DFT results

## wurtzite AlN with Mg on 4.17% of the cation sites and Ta on 2.08% of the cation sites, stress-free, one quasi-random Al45Mg2TaN48 cell
GGA-PBEsol results
longitudinal sound velocity v$_{33}$^D: 10.16 km/s

## boron-doped wurtzite AlN (4.17% of cation sites), (0001)-oriented film at -3% biaxial strain, single Al$_{46}$B$_{2}$N$_{48}$ special quasirandom structure
GGA-PBEsol results
remark: not checked against measurements
longitudinal sound velocity v$_{33}$^D: 11.61 km/s

## wurtzite AlN co-doped with Mg (16.7% of cation sites) and Zr (16.7% of cation sites), (0001)-oriented film at 0% biaxial strain, single Al$_{32}$Mg$_{8}$Zr$_{8}$N$_{48}$ special quasirandom structure
r²SCAN+rVV10 results
remark: not checked against measurements
longitudinal sound velocity v$_{33}$^D: 8.72 km/s

## wurtzite AlN with Hf on 6.25% of the cation sites and compensating vacancies on 2.08% of the cation sites, (0001) film at -1% biaxial strain, one quasi-random Al44Hf3N48 cell
r²SCAN+rVV10 results
remark: not checked against measurements
longitudinal sound velocity v$_{33}$^D: 9.84 km/s

## indium-doped wurtzite Ga$_{0.75}$Sc$_{0.25}$N (2.08% of cation sites), fully relaxed, single Ga$_{35}$Sc$_{12}$InN$_{48}$ SQS
GGA-PBEsol results
remark: not checked against measurements
longitudinal sound velocity v$_{33}$^D: 7.11 km/s

## gadolinium-doped wurtzite Al$_{0.83}$Sc$_{0.17}$N (16.7% of cation sites), fully relaxed, single Al$_{32}$Sc$_{8}$Gd$_{8}$N$_{48}$ SQS
r²SCAN+rVV10 results
longitudinal sound velocity v$_{33}$^D: 7.74 km/s

## indium-doped wurtzite AlN (8.33% of cation sites), (0001)-oriented film at -3% biaxial strain, single Al$_{44}$In$_{4}$N$_{48}$ special quasirandom structure
GGA-PBEsol results
remark: not checked against measurements
longitudinal sound velocity v$_{33}$^D: 10.63 km/s

## wurtzite Al0.67Sc0.33N with Y on 16.7% of the cation sites, stress-free, one quasi-random Al24Sc16Y8N48 cell
GGA-PBEsol results
longitudinal sound velocity v$_{33}$^D: 7.49 km/s

## wurtzite AlN with Be on 25% of the cation sites and Hf on 25% of the cation sites, stress-free, one quasi-random Al24Be12Hf12N48 cell
r²SCAN results
longitudinal sound velocity v$_{33}$^D: 7.18 km/s

## La-doped wurtzite ZnO with La on 4.17% of cation sites and charge-compensating vacancies on 2.08% of cation sites, fully relaxed, single Zn$_{45}$La$_{2}$O$_{48}$ SQS
GGA-PBEsol results
remark: not checked against measurements
longitudinal sound velocity v$_{33}$^D: 6.02 km/s

## wurtzite Al0.75Sc0.25N with Zn on 12.5% of the cation sites and compensating vacancies on 4.17% of the N sites, stress-free, one quasi-random Al30Sc12Zn6N46 cell
GGA-PBEsol results
longitudinal sound velocity v$_{33}$^D: 7.88 km/s

## wurtzite Al$_{0.67}$Sc$_{0.33}$N with Be on 12.5% of the cation sites and compensating vacancies on 4.17% of the N sites, fully relaxed, single Al$_{26}$Sc$_{16}$Be$_{6}$N$_{46}$ SQS
GGA-PBEsol results
longitudinal sound velocity v$_{33}$^D: 8.15 km/s

## wurtzite GaN with Be on 6.25% of the cation sites and compensating vacancies on 2.08% of the N sites, stress-free, one quasi-random Ga45Be3N47 cell
HSE results
remark: not checked against measurements
longitudinal sound velocity v$_{33}$^D: 8.12 km/s

## scandium-doped wurtzite AlN (27.1% of cation sites), (0001)-oriented film at -1% biaxial strain, single Al$_{35}$Sc$_{13}$N$_{48}$ special quasirandom structure
r²SCAN results
remark: not checked against measurements
longitudinal sound velocity v$_{33}$^D: 9.48 km/s

## calcium-doped wurtzite ZnO (25% of cation sites), (0001)-oriented film at +1% biaxial strain, single Zn$_{36}$Ca$_{12}$O$_{48}$ special quasirandom structure
DFT-LDA results
remark: not checked against measurements
longitudinal sound velocity v$_{33}$^D: 5.91 km/s

## manganese-doped wurtzite ZnO (8.33% of cation sites), fully relaxed, single Zn$_{44}$Mn$_{4}$O$_{48}$ SQS
HSE results
remark: not checked against measurements
longitudinal sound velocity v$_{33}$^D: 6.42 km/s